First-principles data

compound	symmetry	case	functional	remark	surface energy σ [J m⁻²]
CeNiAs(11-20) slab	P6_3/mmc	8.1 Å thick	SevenNet-0 (machine-learned potential)	-	1.09
IrSbTe(100) slab	Pca2_1	12.8 Å thick	GGA-PBE	doubtful: it includes the strain energy of another functional's geometry	0.98
orthorhombic NiGe(100) slab	-	5.3 Å thick	PET-OMat-S (machine-learned potential)	-	1.52
SrCd2Sb2(11-20) slab	P-3m1	9.4 Å thick	r2SCAN meta-GGA	doubtful: it includes the strain energy of another functional's geometry	0.52
Co2NiSi6	Immm	(100) surface, 5.7 Å film	GGA-PBEsol	doubtful: it includes the strain energy of another functional's geometry	2.00
LiVO2(11-20) slab	R-3m	6.9 Å thick	AM05	-	1.62
NiSi	Pmmn	(001) surface, 14.0 Å film	MACE-MPA-0 (machine-learned potential)	doubtful	1.90
Fe3NiB2	Fmm2	(110) surface, 7.2 Å film	GGA-PBE	doubtful: it includes the strain energy of another functional's geometry	2.42
Al2MnCu(110) slab	P4/mmm	8.0 Å thick	WC	doubtful: it includes the strain energy of another functional's geometry	1.76
AgSnTeSe(11-20) slab	R3m	4.2 Å thick	GGA-PBE	-	0.22
Mn3Ir(10-10) slab	P6_3/mmc	13.4 Å thick	SevenNet-l3i5 (machine-learned potential)	-	2.44
InAlN2(11-20) slab	P3m1	5.0 Å thick	GGA-PBE	-	1.46